| Compound | Space group | Functional | Near-Fermi-level density of states (DOS, window half-width ≈ 0.2 eV) [states/eV per atom] |
|---|---|---|---|
| Zr2Zn2Sn intermetallic | Cmmm, orthorhombic | DFT-LDA | 0.475 |